DFT results

[B3LYP-D4/C-PCM] the second intermediate in the aqueous cleavage of the Ge-O bond of Ge(OH)-OGeOH (a cluster model of GeO) by HCl, 3 further explicit waters, etchant at 1 mol/L, its parts already together, associative path; at this point: adduct: germanium–oxygen separation along the bond to the leaving group = 1.861 Å
[B3LYP-D4/C-PCM] second transition state in the aqueous cleavage of the Ge-O bond of Ge(OH)3-OSiH3 (a cluster model of SiGe's oxide) by H3PO4, no further explicit waters, etchant at 1 mol/L, associative path; at this point: Ge-O breaks: germanium–oxygen separation along the bond to the leaving group = 2.656 Å, abs(ν_imag) = 47 cm-1
[B3LYP-D4/C-PCM] fourth transition state (TS4) of water attack on the Ge-O bond of the GeO2 model cluster Ge(OH)3-OGe(OH)3 in aqueous solution, 6 further explicit waters, in pure water, associative path; at this point: Ge-O breaks: germanium–oxygen separation along the bond to the leaving group = 2.355 Å, abs(ν_imag) = 55 cm-1
[B3LYP-D4/C-PCM] second transition state in the aqueous cleavage of the Ge-O bond of Ge(OH)3-OH by acid hydrolysis with H3O⁺, 3 further explicit waters, etchant at 1 mol/L, associative path; at this point: Ge-O breaks and H transfer: germanium–oxygen separation along the bond to the leaving group = 2.172 Å, abs(ν_imag) = 429 cm-1
[B3LYP-D4/C-PCM] intermediate in the aqueous cleavage of the Ge-O bond of Ge(OH)3-OH by F⁻, 3 further explicit waters, etchant at 1 mol/L, associative path; at this point: adduct: germanium–oxygen separation along the bond to the leaving group = 1.814 Å, interatomic distance between Ge and F in the new bond = 1.903 Å, angle of the new bond relative to the bond to the leaving group = 88 °
[B3LYP-D4/C-PCM] wet-etch intermediate for aqueous cleavage of the Ge-O bond in GeH(SiH3)2-OH, a cluster model of SiGe, by water, 3 further explicit waters, in pure water, associative path; at this point: adduct: germanium–oxygen separation along the bond to the leaving group = 2.186 Å
[B3LYP-D4/C-PCM] fourth transition state in the aqueous cleavage of the Ge-O bond of Ge(OH)3-OSiH3 (a cluster model of SiGe's oxide) by water, 4 further explicit waters, in pure water, associative path; at this point: Ge-O breaks: germanium–oxygen separation along the bond to the leaving group = 2.418 Å, abs(ν_imag) = 69 cm-1
[ωB97X-D3(BJ)] gas-phase reaction GeH3OCH3 + CH3OH → GeH2(OCH3)2 + H2: Ge–O internuclear separation for the new bond in the first-listed product = 1.77 Å, Mayer bond index for the Ge-O bond formed in the first product = 1.02, first product's Hirshfeld charge on germanium = 0.48 e, distance between the two newly bonded H atoms in the second product = 0.76 Å, Mayer bond order of the newly formed hydrogen–hydrogen bond in the second product = 1.00
[B3LYP-D4/C-PCM] intermediate formed during Ge–O scission of Ge(OH)3-OGe(OH)3 (GeO2 model cluster) by HF2⁻ in water, 2 further explicit waters, etchant at 1 mol/L, associative path; at this point: adduct: germanium–oxygen separation along the bond to the leaving group = 1.884 Å, interatomic distance between Ge and F in the new bond = 1.871 Å, angle of the new bond relative to the bond to the leaving group = 179 °
[B3LYP-D4/C-PCM] third transition state in the aqueous cleavage of the Ge-O bond of Ge(OH)F2-OSiH3 (a cluster model of SiGe's oxide) by HF with H3O⁺, 3 further explicit waters, etchant at 1 mol/L, its parts already together, associative path; at this point: 2 H transfers: germanium–oxygen separation along the bond to the leaving group = 1.916 Å, abs(ν_imag) = 295 cm-1